1. single K impurity in organosilicate low-k glass (SiCOH) with one methyl group for each three Si, charge state q = +1, arithmetic mean over cells: r2SCAN+rVV10 on r2SCAN geometries (remark: not checked against measurements; the glass is a bond-switching model) migration barrier over 10 Å from the lowest-energy site 0.53 eV
2. one Ru interstitial in FSG (SiOF) with 7% F, charge state q = 0, arithmetic mean over cells: r2SCAN+rVV10 on r2SCAN geometries (remark: not checked against measurements; the glass is a bond-switching model) migration barrier over 10 Å from the lowest-energy site 1.14 eV
3. an extra Ca atom in amorphous SiO2, charge +2, mean over cells: PBEsol on r2SCAN geometries (remark: not checked against measurements; a learned potential made the glass) migration barrier over 10 Å from the lowest-energy site 0.98 eV
4. interstitial Cu in amorphous SiOCN containing 11% H, charge state q = +1, arithmetic mean over cells: HSE06 on r2SCAN geometries (remark: not checked against measurements; the glass is a bond-switching model) migration barrier over 10 Å from the lowest-energy site 1.14 eV
5. an extra Cu atom in amorphous Si2N2O, charge +1, mean over cells: PBEsol on r2SCAN geometries (remark: not checked against measurements; a learned potential made the glass; the guest binds to a flaw of the glass in some cells) migration barrier over 10 Å from the lowest-energy site 1.80 eV
6. Rh interstitial in a-Al2O3, charge state q = +1, arithmetic mean over cells: DD-PBE0 on r2SCAN geometries (remark: not checked against measurements; a learned potential made the glass; an electronic state is unsure; a lower path may be missing) migration barrier over 10 Å from the lowest-energy site 2.77 eV
7. one La interstitial in FSG (SiOF) with 7% F, charge state q = +1, arithmetic mean over cells: r2SCAN (remark: not checked against measurements; the glass is a bond-switching model; charge or spin leaves the guest in some cells; a lower path may be missing) migration barrier over 10 Å from the lowest-energy site 2.29 eV
8. extra copper atom in phosphosilicate glass with a 1:8 P-to-Si ratio, charge state q = +1, arithmetic mean over cells: DD-PBE0 on r2SCAN geometries (remark: not checked against measurements; the glass is a bond-switching model) migration barrier over 10 Å from the lowest-energy site 1.04 eV